DFT-LDA gives TaV2MoP4 (Pmm2) an electronic density of states near the Fermi level (within about 0.2 eV) of 0.418 states/eV per atom.
GGA-PBEsol gives ScIr3C (Pm-3m) an electronic density of states near the Fermi level (within about 0.2 eV) of 0.504 states/eV per atom, a Hill-averaged shear modulus G_H of 83.40 GPa, an E_Hill of 227.4 GPa, an elastic stiffness constant C11 of 395.8 GPa, an elastic stiffness constant C12 of 218.9 GPa and an elastic stiffness constant C44 of 80.19 GPa.
GGA-PBEsol predicts that HfTiBS (P63mc) has an electronic density of states near the Fermi level (within about 0.2 eV) of 0.471 states/eV per atom, a Hill-averaged shear modulus G_H of 118.0 GPa, an E_Hill of 284.5 GPa, an elastic stiffness constant C11 of 289.1 GPa, an elastic stiffness constant C12 of 89.54 GPa and an elastic stiffness constant C13 of 94.12 GPa.
DFT-LDA gives NiGaP (F-43m) an electronic density of states near the Fermi level (within about 0.2 eV) of 0.288 states/eV per atom, a mean Fermi velocity ⟨v_F⟩ of 6.414 10⁵ m/s, a Hill-averaged shear modulus G_H of 39.18 GPa, an E_Hill of 108.3 GPa, an elastic stiffness constant C11 of 190.0 GPa and an elastic stiffness constant C12 of 134.1 GPa.
HISS predicts that Zr2AgAuZn2 (P-6m2) (at 2.5 GPa) has an electronic density of states near the Fermi level (within about 0.2 eV) of 0.512 states/eV per atom.
HSEsol gives NbMoS3Se (P3m1) (-0.75% uniaxial strain along [11-20]) an electronic density of states near the Fermi level (within about 0.2 eV) of 0.375 states/eV per atom.
r²SCAN predicts that ZrIrCu (Cmcm) (at 5 GPa) has an electronic density of states near the Fermi level (within about 0.2 eV) of 0.547 states/eV per atom.
optPBE-vdW predicts that Cd5Cu (P-3m1) (on the lattice of Ag5Cu) has an electronic density of states near the Fermi level (within about 0.2 eV) of 0.269 states/eV per atom.
DFT-LDA predicts that TaHfMo2P4 (Amm2) has an electronic density of states near the Fermi level (within about 0.2 eV) of 0.309 states/eV per atom.
BLYP gives MgNi3B (Pm-3m) an electronic density of states near the Fermi level (within about 0.2 eV) of 0.747 states/eV per atom.
HSE06+D3(BJ) predicts that NbTiSSe3 (P3m1) has an electronic density of states near the Fermi level (within about 0.2 eV) of 0.354 states/eV per atom, a Hill-averaged shear modulus G_H of 30.97 GPa, an E_Hill of 78.66 GPa, an elastic stiffness constant C11 of 171.0 GPa, an elastic stiffness constant C12 of 53.43 GPa and an elastic stiffness constant C13 of 14.73 GPa.
BEEF-vdW predicts that Ru2AgCu3 (Amm2) (at 3 GPa) has an electronic density of states near the Fermi level (within about 0.2 eV) of 1.235 states/eV per atom.